Calculated properties

[PET-OMat-S (machine-learned potential)] Zr2Co2Al [P4/mbm]: minimum optical phonon frequency ω_min at the Γ point (imaginary modes negative) = 88.48 1/cm